Computed values

C at the Σ17(410)[001] STGB in fcc Cu, 1 solute atom per 0.79 nm² by DFT (r2SCAN) (remark: this method missed its lab check) → segregation energy from an interstitial site in bulk Cu (negative if bound) (most stable site) -1.00 eV